Task: estimate the PBEsol on r2SCAN+rVV10 geometries result for perovskite SrTiO₃ with 2 substitutional Na_Sr and 1 V_O in 8 formula units (most favorable arrangement found, cell and ions relaxed, space group P1, referred to pseudo-cubic axes a ≤ b ≤ c) (remark: this method missed its lab check; its symmetry isn't settled).
Answer: aa component of the electronic dielectric tensor 6.11, clamped-ion permittivity along the b axis 6.02 and electronic (ion-clamped) permittivity along c 5.70

Task: estimate the LDA result for the anatase polymorph of TiO₂ with 2 Y and 1 W incorporated substitutionally at Ti sites for every 16 formula units (lowest-energy config. found, stress σ = 0, s.g. P1, ideal anatase axes a ≤ b) (remark: the same calculation in PBEsol on the r2SCAN+rVV10 structure missed its lab check).
Answer: aa component of the electronic dielectric tensor 6.32, clamped-ion permittivity along the b axis 6.10 and electronic (ion-clamped) permittivity along c 5.61

Task: estimate the PBEsol result for perovskite SrZrO3 with 1 Sr for Zr and 1 O vacancy in 8 formula units (lowest arrangement found, stress-free, space group P1, pseudocubic axes a ≤ b ≤ c) (remark: the same calculation in PBEsol on the r2SCAN+rVV10 structure missed its lab check).
Answer: aa component of the electronic dielectric tensor 4.47, clamped-ion permittivity along the b axis 4.47 and electronic (ion-clamped) permittivity along c 4.45

Task: estimate the PBEsol result for a perovskite (BaZrO₃)_8 cell with Ga occupying 1 and Nb occupying 1 of the Zr positions (lowest-energy configuration found, zero stress, space group C2/m, pseudocubic axes with a ≤ b ≤ c) (remark: the same calculation in PBEsol on the r2SCAN+rVV10 structure missed its lab check).
Answer: aa component of the electronic dielectric tensor 5.03, clamped-ion permittivity along the b axis 5.03 and electronic (ion-clamped) permittivity along c 5.01

Q: What does PBEsol on r2SCAN+rVV10 geometries give for (Y, Li) co-doped rutile TiO₂ (1 Ti-site Y and 1 interstitial Li in 16 f.u.) (most stable of the configurations tested, unstressed P1 structure, axes as in ideal rutile with a ≤ b) (remark: this method missed its lab check; the rutile cell can't hold a distortion that may lower it)?
A: The aa component of the electronic dielectric tensor is 6.70, the clamped-ion permittivity along the b axis is 6.73 and the electronic (ion-clamped) permittivity along c is 7.98.

Q: What does PBEsol on r2SCAN+rVV10 geometries give for a perovskite (SrTiO₃)_8 cell with In occupying 1 and Nb occupying 1 of the Ti positions (most favorable arrangement found, cell and ions relaxed, space group P1, referred to pseudo-cubic axes a ≤ b ≤ c) (remark: this method missed its lab check)?
A: The aa component of the electronic dielectric tensor is 5.72, the clamped-ion permittivity along the b axis is 5.53 and the electronic (ion-clamped) permittivity along c is 5.71.

Task: estimate the PBEsol on r2SCAN+rVV10 geometries result for Sr₅Ti₄O₁₃ in the Ruddlesden-Popper structure with lanthanum on strontium sites and aluminum on titanium sites (2 La and 2 Al in 2 formula units) (lowest-energy configuration located, stress-free cell, space-group symmetry P-1, ideal RP axes chosen with a ≤ b) (remark: this method missed its lab check; its symmetry isn't settled).
Answer: aa component of the electronic dielectric tensor 5.40, clamped-ion permittivity along the b axis 5.40 and electronic (ion-clamped) permittivity along c 5.21

Q: What does PBEsol on r2SCAN+rVV10 geometries give for a perovskite (SrHfO₃)_8 cell with La occupying 1 and Li occupying 1 of the Sr positions (lowest-energy configuration found, zero stress, space group Pm, pseudocubic axes with a ≤ b ≤ c) (remark: this method missed its lab check)?
A: The aa component of the electronic dielectric tensor is 4.48, the clamped-ion permittivity along the b axis is 4.45 and the electronic (ion-clamped) permittivity along c is 4.45.

Q: What does PBEsol give for perovskite CaTiO3 with 2 Bi for Ca and 2 Sc for Ti in 8 formula units (one quasi-random cell, stress-free, space group P1, pseudocubic axes a ≤ b ≤ c) (remark: the same calculation in PBEsol on the r2SCAN+rVV10 structure missed its lab check)?
A: The aa component of the electronic dielectric tensor is 5.93, the clamped-ion permittivity along the b axis is 6.05 and the electronic (ion-clamped) permittivity along c is 5.96.

Task: estimate the LDA result for rock-salt (B1) MgO in which 2 Mg are replaced by Ge and 2 Mg are removed, per 16 formula units (lowest-energy configuration found, zero stress, space group P4/mmm, pseudocubic axes with a ≤ b ≤ c) (remark: the same calculation in PBEsol on the r2SCAN+rVV10 structure missed its lab check).
Answer: aa component of the electronic dielectric tensor 3.34, clamped-ion permittivity along the b axis 3.22 and electronic (ion-clamped) permittivity along c 3.22

Q: What does LDA give for rutile TiO2 with 1 Pb for Ti and 2 Ta for Ti in 16 formula units (lowest arrangement found, stress-free, space group P1, the ideal rutile cell's axes a ≤ b) (remark: the same calculation in PBEsol on the r2SCAN+rVV10 structure missed its lab check; the rutile cell can't hold a distortion that may lower it; the gap is narrow, which makes responses unsure)?
A: The aa component of the electronic dielectric tensor is 8.01, the clamped-ion permittivity along the b axis is 8.06 and the electronic (ion-clamped) permittivity along c is 8.96.

Q: What does PBEsol give for perovskite BaZrO₃ with 1 substitutional Zn_Zr and 1 V_O in 8 formula units (most stable configuration found, fully relaxed, monoclinic Cm, pseudocubic a ≤ b ≤ c) (remark: the same calculation in PBEsol on the r2SCAN+rVV10 structure missed its lab check)?
A: The aa component of the electronic dielectric tensor is 4.87, the clamped-ion permittivity along the b axis is 4.87 and the electronic (ion-clamped) permittivity along c is 4.81.

Q: What does PBEsol on r2SCAN+rVV10 geometries give for perovskite BaTiO3 with 1 Cd for Ba in 8 formula units (stress-free, space group Cm, pseudocubic axes a ≤ b ≤ c) (remark: this method missed its lab check; functionals give different space groups)?
A: The aa component of the electronic dielectric tensor is 6.34, the clamped-ion permittivity along the b axis is 6.34 and the electronic (ion-clamped) permittivity along c is 5.64.

Task: estimate the PBEsol on r2SCAN+rVV10 geometries result for a perovskite (BaZrO₃)_8 cell with Y occupying 1 and Ta occupying 1 of the Zr positions (lowest-energy configuration found, zero stress, space group P4/m, pseudocubic axes with a ≤ b ≤ c) (remark: this method missed its lab check).
Answer: aa component of the electronic dielectric tensor 4.88, clamped-ion permittivity along the b axis 4.88 and electronic (ion-clamped) permittivity along c 4.92

Task: estimate the PBEsol result for perovskite SrZrO₃:(Bi,K) with 1 Bi and 1 K on the Sr sublattice, 8 formula units (most favorable arrangement found, cell and ions relaxed, space group P1, referred to pseudo-cubic axes a ≤ b ≤ c) (remark: the same calculation in PBEsol on the r2SCAN+rVV10 structure missed its lab check; functionals give different space groups).
Answer: aa component of the electronic dielectric tensor 4.87, clamped-ion permittivity along the b axis 4.84 and electronic (ion-clamped) permittivity along c 4.87

Task: estimate the LDA result for a perovskite (SrZrO₃)_8 cell with Mg occupying 1 and Nb occupying 2 of the Zr positions (lowest-energy configuration found, zero stress, space group P-1, pseudocubic axes with a ≤ b ≤ c) (remark: the same calculation in PBEsol on the r2SCAN+rVV10 structure missed its lab check).
Answer: aa component of the electronic dielectric tensor 4.75, clamped-ion permittivity along the b axis 4.72 and electronic (ion-clamped) permittivity along c 4.74

Task: estimate the LDA result for (Na, Nb) co-substituted perovskite CaTiO₃ (1 Na on Ca sites and 1 Nb on Ti sites per 8 formula units) (P1, one SQS, σij = 0, pseudocubic frame with a ≤ b ≤ c) (remark: the same calculation in PBEsol on the r2SCAN+rVV10 structure missed its lab check).
Answer: aa component of the electronic dielectric tensor 6.22, clamped-ion permittivity along the b axis 6.16 and electronic (ion-clamped) permittivity along c 6.17

Task: estimate the LDA result for the anatase polymorph of TiO₂ with 1 Lu and 1 Ta incorporated substitutionally at Ti sites for every 16 formula units (lowest-energy configuration found, zero stress, space group Pm, axes of the ideal anatase cell with a ≤ b) (remark: the same calculation in PBEsol on the r2SCAN+rVV10 structure missed its lab check).
Answer: aa component of the electronic dielectric tensor 6.57, clamped-ion permittivity along the b axis 6.53 and electronic (ion-clamped) permittivity along c 5.93

Q: What does LDA give for perovskite BaZrO₃ with 2 Zr replaced by Hf in a supercell of 8 formula units (one quasi-random cell, stress-free, space group Cmcm, pseudocubic axes a ≤ b ≤ c) (remark: the same calculation in PBEsol on the r2SCAN+rVV10 structure missed its lab check; its symmetry isn't settled)?
A: The aa component of the electronic dielectric tensor is 4.87, the clamped-ion permittivity along the b axis is 4.89 and the electronic (ion-clamped) permittivity along c is 4.89.

Q: What does PBEsol give for a perovskite (BaTiO₃)_8 cell with Ga occupying 1 and Ta occupying 1 of the Ti positions (most stable configuration found, fully relaxed, monoclinic Cm, pseudocubic a ≤ b ≤ c) (remark: the same calculation in PBEsol on the r2SCAN+rVV10 structure missed its lab check)?
A: The aa component of the electronic dielectric tensor is 5.82, the clamped-ion permittivity along the b axis is 5.82 and the electronic (ion-clamped) permittivity along c is 5.68.

Task: estimate the PBEsol on r2SCAN+rVV10 geometries result for sulfur-alloyed rutile TiO₂ containing 1 S in place of O per 16 formula units (stress-free, space group Fmm2, the ideal rutile cell's axes a ≤ b) (remark: this method missed its lab check; the rutile cell can't hold a distortion that may lower it).
Answer: aa component of the electronic dielectric tensor 7.41, clamped-ion permittivity along the b axis 7.41 and electronic (ion-clamped) permittivity along c 9.24

Task: estimate the PBEsol on r2SCAN+rVV10 geometries result for 16-formula-unit rock-salt MgO supercell with 2 Sc_Mg and 1 V_Mg (lowest arrangement found, stress-free, space group Fmm2, pseudocubic axes a ≤ b ≤ c) (remark: this method missed its lab check).
Answer: aa component of the electronic dielectric tensor 3.43, clamped-ion permittivity along the b axis 3.43 and electronic (ion-clamped) permittivity along c 3.43

Q: What does LDA give for (Sr, Zr) co-substituted perovskite BaTiO₃ (2 Sr on Ba sites and 2 Zr on Ti sites per 8 formula units) (solid solution modeled by a single SQS, zero applied stress, Cm space group, a ≤ b ≤ c in pseudocubic notation) (remark: the same calculation in PBEsol on the r2SCAN+rVV10 structure missed its lab check; its symmetry isn't settled)?
A: The aa component of the electronic dielectric tensor is 5.69, the clamped-ion permittivity along the b axis is 5.69 and the electronic (ion-clamped) permittivity along c is 5.39.

Q: What does LDA give for perovskite SrTiO3 with 4 Ba for Sr and 4 Hf for Ti in 8 formula units (one quasi-random cell, stress-free, space group Cc, pseudocubic axes a ≤ b ≤ c) (remark: the same calculation in PBEsol on the r2SCAN+rVV10 structure missed its lab check)?
A: The aa component of the electronic dielectric tensor is 5.25, the clamped-ion permittivity along the b axis is 5.23 and the electronic (ion-clamped) permittivity along c is 5.23.